crystal & symmetry & system & theory & remark & substitution energy [eV] \\
\hline
BaMgPt2Al & I-4m2 & Fe substituting for Pt, 1 in 10 & DFT-HSE06 & doubtful: it includes the strain energy of another functional's geometry & 2.89 \\
Mo3Te4 & R-3 & Cr substituting for Mo, 1 in 12 & DFT-PBEsol & - & 0.34 \\
orthorhombic Mg2RuH4 & Cmcm & lithium substituting for magnesium (Li_Mg), 1 out of 16 & PET-MAD-S 1.6 (machine-learned potential) & - & 0.30 \\
cubic KLaTa2O6 & Fm-3m & calcium substituting for potassium (Ca_K), 1 out of 4 & DFT-PBEsol & - & -0.08 \\